First-principles data

Within MACE-MPA-0 (machine-learned potential), the SnSiO4 (100) surface in Pmn21 (t_film = 4.4 Å) is found to have a surface energy of 1.27 J/m².

Within r2SCAN, the AlBN2 (11-20) surface in P3m1 (t_film = 7.1 Å) is found to have a surface energy of 0.95 J/m².

the MgCd3O4 (010) surface in Cm (t_film = 5.3 Å) was studied in PET-MAD-S 1.6 (machine-learned potential), where its surface energy equals 1.05 J/m².

Within PBEsol, the (010) surface of PtNiGe2 in Pmc21 (11.9 Å film) is found to have a surface energy of 1.91 J/m².

Within PBEsol, the (001) surface of epsilon-FeSi in P213 (11.2 Å film) (remark: doubtful: it includes the strain energy of another functional's geometry) is found to have a surface energy of 2.70 J/m².

the Fe3PtNi2 (100) surface in C2/m (t_film = 15.3 Å) was studied in EAM (force field), where its surface energy equals 2.14 J/m².

Within PBEsol, the cubic GeTe (100) surface in Fm-3m (t_film = 6.0 Å) is found to have a surface energy of 0.19 J/m².

Within LDA, the (100) surface of CaMnSi in P4/nmm (9.7 Å film) (remark: doubtful: it includes the strain energy of another functional's geometry) is found to have a surface energy of 1.48 J/m².

the MoCoNiCu (100) surface in I-4m2 (t_film = 7.2 Å) was studied in PET-OMat-S (machine-learned potential), where its surface energy equals 2.35 J/m².

Within PET-OMat-S (machine-learned potential), the CoNiCu (11-20) surface in P3m1 (t_film = 6.2 Å) is found to have a surface energy of 2.19 J/m².

Within PET-OMat-S (machine-learned potential), the (010) surface of TaPtAl2 in Pmc21 (5.7 Å film) is found to have a surface energy of 2.06 J/m².

Within PBE, the VTaC2 (11-20) surface in R-3m (t_film = 4.6 Å) is found to have a surface energy of 3.27 J/m².